Sr2Pd4As3Pb (space group P-4m2, #115)
functional: LDA
DOS within ~0.2 eV of E_F: 0.565 states/eV per atom

Cr2NiPt5 (space group I4/mmm, #139)
functional: PET-OMat-S (machine-learned potential)
lowest optical-branch frequency at the BZ center (negative for an imaginary mode): 72.91 cm⁻¹

Ti5MoRh4 (space group P4/mmm, #123)
functional: PET-OMat-S (machine-learned potential)
volume per atom: 15.1 Å³/atom

Zr3TaPt4Pd8 (space group I4/mmm, #139)
functional: GAM
formation energy from the elements: -0.63 eV/atom

NaTiPO5 (space group C2/c)
functional: PBEsol
volume per atom: 11.3 Å³/atom

SrMnIn3 (space group Pm-3m), +2% uniaxial strain along [001], other dimensions held
functional: r²SCAN
magnetic moment: 0.00 μB per atom

HgZn7S7Se (space group P3m1, #156)
functional: PET-MAD-S 1.6 (machine-learned potential)
bulk modulus B: 70 GPa

Ni2Te (space group Cmcm, #63)
functional: r²SCAN+rVV10
volume per atom: 17.3 Å³/atom

BaMnOsO6 (space group P312, #149), (0001)-plane biaxial strain: -1.5%
functional: SevenNet-0 (machine-learned potential)
volume per atom: 15.0 Å³/atom

Zr2MnIr2RhAl2 (space group P-4m2, #115)
functional: HSE06
calculated band gap: 0.00 eV

Cu7Ni (space group Fm-3m)
functional: PBEsol
formation energy from the elements: 0.00 eV/atom

La4Pt2Pd2As3P (space group Cm, #8), Cm configuration
functional: SevenNet-l3i5 (machine-learned potential)
shear sound speed (polycrystalline): 1.903 km/s
Θ_D (elastic): 225.9 K

HfCdGa2 (space group P4/mmm, #123)
functional: MACE-MPA-0 (machine-learned potential)
remark: without LO-TO splitting
ω_max(Γ): 166 cm⁻¹

moganite (silicon(IV) oxide)
functional: r²SCAN
a-axis lattice constant: 13.81 Å
b lattice parameter: 4.858 Å
c: 8.723 Å
calculated density: 2.629 g/cm^3
average nearest-neighbor distance: 1.612 Å
conventional-cell β: 128.9 deg
measured: SiO2 (hexagonal): density 2650 kg/m³ (298 K)

FeC6Sn2N6 (space group P-3, #147)
functional: RS-DDH
calculated band gap: 5.36 eV

TaMoRh8 (space group Cmmm, #65), (001)-plane biaxial strain: -1%
functional: HSE06
calculated band gap: 0.00 eV